Simulation summary

compound, space group, functional, remark, result
Tl₄NpO₅, "I4/m, tetragonal", r2SCAN, -, net moment 0.00 μB per atom
Gd₂MnOs₃, "P6₃/mmc, hexagonal", r2SCAN, -, net moment 1.81 μB per atom
EuTiBO₅, "C2/c, monoclinic", r2SCAN, -, volume 10.6 Å³ per atom
Ag₃SeF, "R3, rhombohedral", r2SCAN, -, theoretical band gap 0.64 eV
VMnOsGe, F-43m, r2SCAN, -, volume 12.7 Å³ per atom
ScMoB4, R-3m, r2SCAN, -, density 5.37 g/cm³; energy above competing phases 73 meV/atom; cohesive energy 6.44 eV/atom; states at Fermi level 0.20 per eV per atom
Au2SnF8, P-1, r²SCAN+rVV10, -, net moment 0.00 μB per atom
Mg₁₆NbAl₁₂, "I-43m, cubic", r2SCAN, -, density 2.41 g/cm³; energy above competing phases 68 meV/atom; cohesive energy 2.67 eV/atom; states at Fermi level 0.54 per eV per atom
KBF4, P-3m1, r²SCAN+rVV10, -, net moment 0.00 μB per atom
Rb₄CuO₂I₂, "Fmmm, orthorhombic", r²SCAN+rVV10, -, volume 32.0 Å³ per atom
Mn3O2F2, I41md, r²SCAN+U, -, volume 13.1 Å³ per atom
tetragonal AgI, P4/nmm, r²SCAN+rVV10, -, net moment 0.00 μB per atom
Ba₂MnRhO₆, "C2/m, monoclinic", r²SCAN+U, -, net moment 0.00 μB per atom
Na3Ni4O8, C2/m, r²SCAN+U, the magnetic order is undecided, largest atomic moment 0.97 μB; magnetisation 0.08 T; lead of parallel spins over the best other order -2 meV per magnetic atom
CsRbS, "P6₃/mmc, hexagonal", r2SCAN, -, volume 35.7 Å³ per atom
TbOCl, "P4/nmm, tetragonal", PBE, 4f moments left out, net moment 0.00 μB per atom
TlSbTe₂, "P-3m1, trigonal", r²SCAN+rVV10, -, bulk modulus 35 GPa
Rb₂CrCl₄, "Cmce, orthorhombic", PBE, -, net moment 0.57 μB per atom
CsNbTe₃, "P6₃/mmc, hexagonal", r²SCAN+rVV10, -, volume 35.5 Å³ per atom
HgIBr, "Pna2₁, orthorhombic", r²SCAN+rVV10, -, bulk modulus 12 GPa
Cs2RbGdI6, P31c, PBE, -, volume 60.5 Å³ per atom
K₂NiF₅, "Pbam, orthorhombic", r²SCAN+U, -, energy of formation -2.54 eV per atom
NbI₂Br₂, "P-1, triclinic", r²SCAN+D4, -, energy of formation -0.82 eV per atom
shandite Rh₃Sn₂S₂, "R-3m, rhombohedral", r2SCAN, -, bulk modulus 118 GPa